Simulation summary

1. hexagonal Ce(CO3)F (P-62c): r²SCAN+U B/G ratio 2.32, P-wave velocity V_P 5.86 km/s, sound velocity v_T (shear mode) 3.06 km/s, average elastic wave velocity v_m 3.43 km/s, T_D 447 K, amorphous limit of the lattice thermal conductivity 1.3 W/m-K
2. Cs2TlRuCl6 (Fm-3m): r²SCAN+rVV10 shortest Ru–Cl bond length 2.37 Å, shortest Tl–Cl bond length 2.95 Å, shortest Cs–Cl bond length 3.77 Å
3. rhombohedral Sn2BiSb (tin bismuth antimonide) (R-3m): r²SCAN+rVV10 volume-normalized absorption cross section of a small nanosphere in water (400–700 nm) 4.4 μm²/μm³, volume-normalized absorption cross section of a small nanosphere in water (700–1350 nm) 1.2 μm²/μm³
4. triclinic KLi2CuF8 (potassium lithium copper fluoride) (P-1): r²SCAN shifted to the HSE06 gap refractive index for 589 nm light polarised at an angle of 37° to the a-axis 1.88, n(589 nm) at 36° from c 2.01, n (λ = 589 nm, E at 36° to b) 2.12
5. orthorhombic CaFeB14 (calcium iron boride) (Imma): r²SCAN net spin moment 0.00 μ_B/atom
6. tetragonal GdAuSe2 (gadolinium gold selenide) (P-421m): r²SCAN average Bader charge of Gd 1.85 e, average Bader charge of Au -0.11 e, average Bader charge of Se -0.87 e
7. monoclinic Tl2UI4Br2 (C2/m): r²SCAN+U shifted to the HSE06 gap refractive index for 589 nm light polarised at an angle of 12° to the a-axis 2.15, index of refraction for b-polarized light (589 nm) 2.18, n(589 nm) at 24° from c 2.20
8. monoclinic PTeS3 (P21/c): r²SCAN+rVV10 effective mass of holes along c* 0.74 m_0, hole eff. mass (b direction) 6.9 m_0, a-axis hole effective mass 11 m_0
9. monoclinic Tl2HgNpCl8 (thallium mercury neptunium chloride) (P2/m): r²SCAN+U net spin moment 0.25 μ_B/atom
10. Mg2Rh4GaSn (P4/mmm): r²SCAN cell volume per atom 14.7 A^3/atom
11. monoclinic Ac5Os2O12 (actinium osmium oxide) (C2/m): r²SCAN average Bader charge of Ac 2.27 e, average Bader charge of Os 2.04 e, average Bader charge of O -1.28 e
12. orthorhombic V6SiC4 (Cmcm): r²SCAN unscreened plasma energy of the conduction electrons 2.86 eV, minimum unscreened plasma energy over polarizations 2.19 eV, fraction of incident sunlight absorbed by an opaque specimen 42 %, luminous transmittance of a 10 nm thick film 25 %, mean interband ε″ (800–2500 nm) 51
13. hexagonal Mg-Ag compound Mg2Ag (P-62m): r²SCAN electronic DOS at the Fermi energy 0.32 per eV per atom
14. MgPtGa4 (Cmcm): r²SCAN n(Pt 5d) per atom summed over filled states 9.0, DOS-weighted average of E − E_F over occupied Pt 5d states -4.29 eV, n(Ga 4s) per atom summed over filled states 1.2, DOS-weighted average of E − E_F over occupied Ga 4s states -6.45 eV, n(Ga 4p) per atom summed over filled states 2.2, DOS-weighted average of E − E_F over occupied Ga 4p states -3.90 eV
15. monoclinic ZnNiAlO4 (zinc nickel aluminum oxide) (C2/c): r²SCAN+U magnitude of the Ni quadrupole coupling constant 23.7 MHz, highest pure quadrupole resonance frequency of nickel 11.9 MHz, electric field gradient V_zz at Al -1.36 ×10²¹ V/m², asymmetry parameter of the electric field gradient at Al 0.64, magnitude of the Al quadrupole coupling constant 4.81 MHz, highest pure quadrupole resonance frequency of aluminum 1.35 MHz
16. orthorhombic TlBr (thallium bromide) (Cmcm): r²SCAN+rVV10 electron effective mass along the c axis 0.28 m_0, effective electron mass in the a direction 0.30 m_0, electron effective mass along b 0.32 m_0; vs experimental value: TlBr (Pm-3m): electron mass = 0.52 m_e (polaron mass, low temperature, cyclotron resonance); TlBr (cubic, Pm-3m): electron mass = 0.5 m_e (polaron)
17. tetragonal SrFeGe (strontium iron germanide) (P4/nmm): r²SCAN+rVV10 electronic DOS at the Fermi energy 0.055 per eV per atom
18. orthorhombic GeH4 (P212121): r²SCAN+rVV10 calculated band gap 6.40 eV
19. SrCaGaGe (Amm2): r²SCAN (remark: metallic, and in good metals electrons carry most of the heat) B/G ratio 1.29, P-wave velocity V_P 4.57 km/s, sound velocity v_T (shear mode) 2.82 km/s, average elastic wave velocity v_m 3.11 km/s, T_D 306 K, amorphous limit of the lattice thermal conductivity 0.62 W/m-K
20. tetragonal Ti-Ni-In compound TiNiIn5 (P4/mmm): r²SCAN formation energy per atom -0.12 eV per atom
21. CuZn3 (Pmmn): r²SCAN wavelength of the dip in reflectivity 660 nm, reflectivity at the dip 33 %
22. tetragonal Ba-Mg-Sn compound BaMg4Sn8 (I4/mmm): r²SCAN average Bader charge of Ba 1.21 e, average Bader charge of Mg 1.43 e, average Bader charge of Sn -0.87 e
23. K3Sc2SbTe6 (C2/m): r²SCAN+rVV10 electric field gradient V_zz at Sc 0.24 ×10²¹ V/m², asymmetry parameter of the electric field gradient at Sc 0.23, magnitude of the Sc quadrupole coupling constant 1.29 MHz, highest pure quadrupole resonance frequency of scandium 0.275 MHz, electric field gradient V_zz at Sb -3.20 ×10²¹ V/m², asymmetry parameter of the electric field gradient at Sb 0.02
24. orthorhombic Ba4NBr3 (Pmn21): r²SCAN+rVV10 average Bader charge of Ba 1.22 e, average Bader charge of N -1.89 e, average Bader charge of Br -0.86 e
25. orthorhombic La-Pd-Al compound La2Pd3Al2 (Cmcm): r²SCAN C11 140 GPa, C12 69.6 GPa, C13 76.2 GPa, C22 140 GPa, C23 60.5 GPa, C33 112 GPa
26. orthorhombic KCu3O(SO4)2Cl (Pnma): HSE06 largest unsigned sphere-projected magnetic moment among copper sites 0.75 μ_B, largest unsigned sphere-projected magnetic moment among oxygen sites 0.18 μ_B, largest unsigned sphere-projected magnetic moment among chlorine sites 0.12 μ_B
27. tetragonal Ni-Cu-Al compound Ni2CuAl (I4/mmm): r²SCAN ω_p 6.17 eV, root mean square (RMS) electron velocity on the Fermi surface 7.47 ×10⁵ m/s, bulk resistivity × electron mean free path 9.75 ×10⁻¹⁶ Ω m², smallest intraband plasma frequency 5.12 eV, largest intraband plasma frequency 7.87 eV, ρλ product along the best axis 6.00 ×10⁻¹⁶ Ω m²
28. orthorhombic Li2NiBr4 (lithium nickel bromide) (Cmmm): r²SCAN+U shifted to the HSE06 gap direct optical absorption onset E_onset at 1 μm⁻¹ 3.80 eV, calculated onset energy in excess of the band gap E_g 0.20 eV, direct optical absorption onset E_onset at 10 μm⁻¹ 4.05 eV, direct contribution to the absorption coefficient at 589 nm 0.00 per μm, ideal solar cell efficiency for a 0.5 μm thick absorber with direct absorption only 0.2 %
29. hexagonal Sc2SbTe (P63/mmc): r²SCAN+rVV10 magnitude of the Sb quadrupole coupling constant 39.9 MHz, highest pure quadrupole resonance frequency of antimony 12.0 MHz, electric field gradient V_zz at Te -0.76 ×10²¹ V/m², asymmetry parameter of the electric field gradient at Te 0.00
30. V2(PO4)3 (P-1): HSE06 largest unsigned sphere-projected magnetic moment among vanadium sites 0.79 μ_B
31. tetragonal Zr-Rh-Pt-Zn compound ZrRhPtZn (I-4m2): r²SCAN electric field gradient V_zz at Zr -1.85 ×10²¹ V/m², asymmetry parameter of the electric field gradient at Zr 0.00, magnitude of the Zr quadrupole coupling constant 7.87 MHz, highest pure quadrupole resonance frequency of zirconium 2.36 MHz, electric field gradient V_zz at Rh 3.27 ×10²¹ V/m², asymmetry parameter of the electric field gradient at Rh 0.00
32. diopside (CaMgSi2O6) (C2/c): r²SCAN modulus of elasticity in shear 73.6 GPa, modulus of elasticity in tension 182 GPa, Poisson ratio 0.24, ρ_calc 3.27 g/cm^3, bulk modulus B 112 GPa, universal anisotropy index (5G_V/G_R + K_V/K_R − 6) 0.36; vs experimental value: shear modulus = 64.9 GPa (diopside, single crystal, 298 K, isotropic average), Young's modulus = 170 GPa (diopside, sintered bioceramic), Poisson's ratio = 0.26 (diopside), density = 3.3 g/cm³ (diopside, monoclinic), bulk modulus = 114 GPa (298 K, adiabatic)